First-principles data

With optB88-vdW//rev-vdW-DF2, we obtain for the surface reaction Ta(CH3O)2N(ads) → Ta(CH3O)2(ads) + N(ads) on ε-TaN(10-11) with N termination (remark: the same calculation in rev-vdW-DF2 missed its lab check) a forward barrier Ea,fwd, referenced to the adsorbed reactant of 1.48 eV.
With optB88-vdW//rev-vdW-DF2, we obtain for the dissociation of Al(Me-amd)I* into AlI* and Me-amd* on Al/Co-terminated CoAl(110) (Me-amd: N,N'-dimethylacetamidinate) (remark: the same calculation in rev-vdW-DF2 missed its lab check; a bond is so stretched that an adsorbate may be little more than its pieces; the barrier may be far too high, as the path may not begin at the reactant's lowest pose) a forward barrier Ea,fwd, referenced to the adsorbed reactant of 0.91 eV.
With rev-vdW-DF2, we obtain for the reaction Ru(C2H5)Cp(CO)2* → Ru(C2H4)Cp(CO)2* + H* on Ru(0001) (remark: this method missed its lab check) a forward barrier Ea,fwd, referenced to the adsorbed reactant of 0.70 eV and an energy of the activated complex relative to the reactant in the gas phase of -2.11 eV.
Calculations on the elementary step CH3C(O)CHC(CH2)O* → CH3CCHC(CH2)O* + O* at the Co/Si-terminated (100) surface of CoSi with RPBE//rev-vdW-DF2 yield a forward barrier Ea,fwd, referenced to the adsorbed reactant of 1.45 eV.
Calculations on the elementary step CH3CH(CH3)NCHCHNC(CH)CH3* → CH3C(CH)NCHCHNC(CH3)CH3* + H* at the Al/Ni-terminated (110) surface of NiAl with optB88-vdW//rev-vdW-DF2 (remark: the same calculation in rev-vdW-DF2 missed its lab check) yield a forward barrier Ea,fwd, referenced to the adsorbed reactant of 0.97 eV.
Calculations on the reaction Ti(N(CH3)2)2Cl2* → Ti(N(CH3)2)Cl2* + N(CH3)2* on Al-terminated γ-TiAl(110) with RPBE//rev-vdW-DF2 yield a forward barrier Ea,fwd, referenced to the adsorbed reactant of 0.57 eV and an energy of the activated complex relative to the reactant in the gas phase of 0.13 eV.
With RPBE//rev-vdW-DF2, we obtain for the reaction MoO2(acac)2* → MoO2(CH3C(O)CC(CH3)O)(acac)* + H* on Mo(110) (acac: acetylacetonate) a forward barrier Ea,fwd, referenced to the adsorbed reactant of 0.70 eV and an energy of the activated complex relative to the reactant in the gas phase of -2.04 eV.
With optB88-vdW//rev-vdW-DF2, we obtain for the loss of one F atom from adsorbed BHF to the Ir(111) surface, leaving BH* and F* (remark: the same calculation in rev-vdW-DF2 missed its lab check; only an estimate, as no saddle converged) a forward barrier Ea,fwd, referenced to the adsorbed reactant of 0.96 eV.
Calculations on Rh(C2H4)(acac)(ads) → Rh(C2H4)(ads) + acac(ads) on Rh(211) (acac: acetylacetonate) with rev-vdW-DF2 (remark: this method missed its lab check) yield a forward barrier Ea,fwd, referenced to the adsorbed reactant of 0.31 eV.
Calculations on the reaction CH3CNCH3* → CH3NCCH2* + H* on Si-terminated IrSi(011) (axes b < a < c) with RPBE//rev-vdW-DF2 yield a forward barrier Ea,fwd, referenced to the adsorbed reactant of 1.34 eV.
Calculations on the surface reaction CH3CH(CH)NCHCH_ads → CH3C(CH)NCHCH_ads + H_ads on NiSi(010) terminated by both Ni and Si atoms (axis convention b < a < c) with r2SCAN+rVV10//rev-vdW-DF2 (remark: the same calculation in rev-vdW-DF2 missed its lab check) yield a forward barrier Ea,fwd, referenced to the adsorbed reactant of 0.94 eV.
Calculations on the reaction MoON* → MoN* + O* on Mo/N-terminated β-Mo2N(001) with RPBE//rev-vdW-DF2 yield a forward barrier Ea,fwd, referenced to the adsorbed reactant of 1.31 eV.
With rev-vdW-DF2, we obtain for the reaction Ti(CH3C(CH3)O)* → Ti* + CH3C(CH3)O* on Si-terminated C54-TiSi2(111) (remark: this method missed its lab check; the barrier may be too low, as DFT didn't follow the whole path) a forward barrier Ea,fwd, referenced to the adsorbed reactant of 1.49 eV.
Calculations on CH3C(CH3)CH3(ads) → CH3CCH3(ads) + CH3(ads) on mixed-terminated (N/Ti) TiN(100) with r2SCAN+rVV10//rev-vdW-DF2 (remark: the same calculation in rev-vdW-DF2 missed its lab check) yield a forward barrier Ea,fwd, referenced to the adsorbed reactant of 2.15 eV.
Calculations on the reaction CH3N* → CH3* + N* on Si-terminated CoSi2(111) with r2SCAN+rVV10//rev-vdW-DF2 (remark: the same calculation in rev-vdW-DF2 missed its lab check; the surface itself rearranges) yield a forward barrier Ea,fwd, referenced to the adsorbed reactant of 2.32 eV.
With RPBE//rev-vdW-DF2, we obtain for the elementary step CNH2* → CNH* + H* on the Ru/Si-terminated (110) surface of RuSi in the CsCl structure type a forward barrier Ea,fwd, referenced to the adsorbed reactant of 1.30 eV.
Calculations on bond scission in SiHBr* yielding SiH* + Br* on Si-terminated TiSi(210) (axes chosen so that b < c < a) with rev-vdW-DF2 (remark: this method missed its lab check) yield a forward barrier Ea,fwd, referenced to the adsorbed reactant of 0.18 eV.
With RPBE//rev-vdW-DF2, we obtain for cleavage of iodine from surface-bound AlHI, with AlH and I both staying adsorbed, on θ-CuAl2(001) terminated by aluminum a forward barrier Ea,fwd, referenced to the adsorbed reactant of 0.19 eV.
With r2SCAN+rVV10//rev-vdW-DF2, we obtain for the reaction Al(C2H5)2(Cp)* → Al(C2H5)(Cp)* + C2H5* on Al/Sc-terminated Al3Sc(111) (remark: the same calculation in rev-vdW-DF2 missed its lab check) a forward barrier Ea,fwd, referenced to the adsorbed reactant of 0.50 eV and an energy of the activated complex relative to the reactant in the gas phase of -1.18 eV.
Calculations on the elementary step *CoO → *Co + *O on Co(0001) with r2SCAN+rVV10//rev-vdW-DF2 (remark: the same calculation in rev-vdW-DF2 missed its lab check; the saddle has no imaginary mode on a rigid slab) yield a forward barrier Ea,fwd, referenced to the adsorbed reactant of 0.19 eV.
With rev-vdW-DF2, we obtain for the reaction CH3CH* → CH3* + CH* on Si-terminated MnP-type RhSi(011) (axes b < a < c) (remark: this method missed its lab check) a forward barrier Ea,fwd, referenced to the adsorbed reactant of 2.00 eV.
With r2SCAN+rVV10//rev-vdW-DF2, we obtain for Ni(111): AlH3(N(CH3)3)* -> AlH2(N(CH3)3)* + H* (remark: the same calculation in rev-vdW-DF2 missed its lab check; it probably has a faster way to split) a forward barrier Ea,fwd, referenced to the adsorbed reactant of 0.03 eV and an energy of the activated complex relative to the reactant in the gas phase of -3.22 eV.
With optB88-vdW//rev-vdW-DF2, we obtain for the loss of one H atom from adsorbed CH3CH(CH3)NC(CH3)NC(CH3)CH3 to the Cu(111) surface, leaving CH3CH(CH3)NC(CH3)NC(CH2)CH3* and H* (remark: the same calculation in rev-vdW-DF2 missed its lab check) a forward barrier Ea,fwd, referenced to the adsorbed reactant of 0.63 eV and an energy of the activated complex relative to the reactant in the gas phase of -0.48 eV.
With RPBE//rev-vdW-DF2, we obtain for the reaction BC* → B* + C* on Al/Ir-terminated IrAl(110) a forward barrier Ea,fwd, referenced to the adsorbed reactant of 1.42 eV.
With optB88-vdW//rev-vdW-DF2, we obtain for the reaction SiHCl2* → SiHCl* + Cl* on W(110) (remark: the same calculation in rev-vdW-DF2 missed its lab check; the saddle is mainly another motion than the bond's breaking) a forward barrier Ea,fwd, referenced to the adsorbed reactant of 0.03 eV.
Calculations on H atom transfer from adsorbed SiH3I to the Si-terminated (112) surface of tetragonal WSi2, leaving SiH2I* with r2SCAN+rVV10//rev-vdW-DF2 (remark: the same calculation in rev-vdW-DF2 missed its lab check; DFT didn't follow the whole path) yield a forward barrier Ea,fwd, referenced to the adsorbed reactant of 0.33 eV and an energy of the activated complex relative to the reactant in the gas phase of -0.19 eV.
Calculations on COOH* → CO2* + H* on the Mo/Si-terminated (110) surface of tetragonal MoSi2 with RPBE//rev-vdW-DF2 yield a forward barrier Ea,fwd, referenced to the adsorbed reactant of 0.88 eV.